Calculated properties

Compound, Functional, Shortest bond from adsorbate Ru to surface Ru [Å], Shortest bond from adsorbate Ru to surface Al [Å], Shortest bond from adsorbate C to surface Ru [Å], Shortest bond from adsorbate C to surface Al [Å], Longest C-C bond length within the adsorbate [Å], Ru-C bond length within the adsorbate [Å]
Ru(CH₂C(CH)CH₂)* on Al/Ru-terminated RuAl(110), rev-vdW-DF2, 2.34, 2.45, 2.04, 2.36, 1.51, 2.06